Computed values

Formula	System	Theory	Remark	Result
amorphous SiO₂ with an orthorhombic Hf₀.₅Zr₀.₅O₂(100) overlayer	Zr atom (bonded to 7 O at 2.02 to 2.31 Å; 2.2 Å from the defect's centre; 6.3 Å into the orthorhombic Hf0.5Zr0.5O2 from the interface) at an O vacancy (charge +2; 5.7 Å into the orthorhombic Hf0.5Zr0.5O2 from the interface) in a stack	PBEsol ΔSCF on HSE06 geometries	atoms' shifts narrowly missed their lab check; one small model of the interface; the alloy is an ordered stand-in; atoms move off their sites; the defect has rebonded away from its first site	core-level Zr 3d binding-energy shift (relative to the same atom without the defect) 0.34 eV; initial-state part of the Zr 3d shift (relative to the same atom without the defect) 0.37 eV; final-state (screening) part of the Zr 3d shift (relative to the same atom without the defect) -0.03 eV
the reaction Ru(tmm)(CO)3* + O* → Ru(CH2C(CH)CH2)(CO)3* + OH* on Ru(0001) precovered with 5.0 O per nm²	1.59 nm² cell, tmm: trimethylenemethane	r2SCAN+rVV10//rev-vdW-DF2	the same calculation in rev-vdW-DF2 missed its lab check on clean surfaces' barriers	activation barrier from the separately adsorbed reactants 1.55 eV